DFT results

Compound & Symmetry & Theory & Elastic modulus C44 [GPa] & Maximum phonon frequency at Γ (simulation cell) [cm-1] & Formation energy referenced to the R3̄m phases of YCuO₂ and InCuO₂ [meV per atom] & Poisson's ratio ν_H in the Hill approximation & Polycrystalline longitudinal sound velocity [km/s] & Polycrystalline shear wave velocity [km/s] \\
\hline
Cu₄InY₃O₈ & No. 166 & GGA-PBEsol & 14.44 & 665.8 & 21.05 & 0.378 & 5.673 & 2.512 \\